Computed values

| Formula | Space group | System | Theory | Result | experimental value |
|---|---|---|---|---|---|
| AgPtCu$_2$ | P2/c | - | LDA | N(E) within ~0.2 eV of E$_F$ 0.382 states/eV per atom | - |
| TiRuRhIn | F$\bar{4}$3m | - | MS2 | N(E) within ~0.2 eV of E$_F$ 0.136 states/eV per atom | - |
| SrB$_2$S$_4$ | Cccm | - | BEEF-vdW | transverse elastic wave velocity in the polycrystal 3.015 km s⁻¹; elastic-constant Debye temperature T$_D$ 366.8 K | - |
| Pb5S2SeTe2 | I4mm | +1% biaxial strain in the (110) plane | MACE-MPA-0 (machine-learned potential) | E$_{strain}$ 1.393 meV per atom; mean in-plane normal stress in the tension-positive convention 0.683 GPa | - |
| Ba$_6$Re$_2$N$_6$O | R$\bar{3}$ | biaxial ε$_∥$ = +1.6%, (0001) plane | PBEsol | calculated band gap E$_g$ 0.00 eV | - |
| In$_2$AlP$_3$ | C2/m | biaxial ε$_∥$ = +1.5%, (001) plane | r2SCAN | optical reflectivity at a wavelength of 589 nm 50.74 %; optical constant n at 589 nm 4.001; extinction coefficient κ (λ = 589 nm) 2.735; optical constant n at 193 nm 1.092; extinction coefficient κ (λ = 193 nm) 2.450 | - |
| Nb$_2$WReSe$_8$ | Pmm2 | - | r2SCAN+rVV10 | volume 21.2 A^3/atom | - |
| TaCo$_4$Cu | F$\bar{4}$3m | - | r2SCAN | N(E) within ~0.2 eV of E$_F$ 1.059 states/eV per atom; spin polarisation near the Fermi level -55.09 %; maximum local spin moment 1.484 μB | - |
| SmSeF | P4/nmm | - | SevenNet-l3i5 (machine-learned potential) | E$_f$ -2.91 eV/atom | - |
| rocksalt yttrium mononitride | - | +1.5% [001] uniaxial strain | DD-RSH-CAM | calculated band gap E$_g$ 1.10 eV | unstrained YN (Fm-3m): band gap 1.5 eV |
| ordered Rb$_2$K$_{0.5}$Na$_{0.5}$As | P$\bar{6}$m2 | - | r2SCAN | calculated band gap E$_g$ 0.23 eV | - |
| Fe$_5$CoNi | Cm | biaxial ε$_∥$ = -1.5%, (100) plane | r2SCAN | net spin moment 2.37 μ_B/atom | - |